Computed values

Calculations on the 8-formula-unit SrTiO3 perovskite supercell with 4 Ba substituted for Sr (one quasi-random cell, (110) film at -2% biaxial strain, space group Ama2, pseudocubic axes a ≤ b, single domain at 0 K and fixed strain) with DFT (LDA) (remark: the same calculation in r2SCAN+rVV10 missed its lab check; for one orientation of the dopants; seems to include a switch that may be irreversible; the cell is polar, so this may be a frozen ferroelectric's response; r2SCAN+rVV10 missed a lab check of how strain shifts anatase's soft mode; omits the quantum motion that keeps real SrTiO3 non-polar) yield a polarisation response to a 1 MV/cm field normal to the film, in the more polarisable sense of 48.61 μC/cm2 and an electrostatic energy density stored at 1 MV/cm in the dielectrically softer direction along the film normal of 3.68 J/cm³.
Calculations on Al(Me-amd)I2 adsorbed on Al/Cu-terminated η2-CuAl(001) (axes b < c < a) (Me-amd: N,N'-dimethylacetamidinate) with detailed balance with unit sticking on optB88-vdW//rev-vdW-DF2 (remark: the same calculation in rev-vdW-DF2 missed its lab check on binding energies) yield a base-10 logarithm of the desorption rate constant in s⁻¹ at 200 °C of -9.1, a base-10 logarithm of the desorption rate constant in s⁻¹ at 300 °C of -3.7 and a base-10 logarithm of the desorption rate constant in s⁻¹ at 400 °C of 0.0.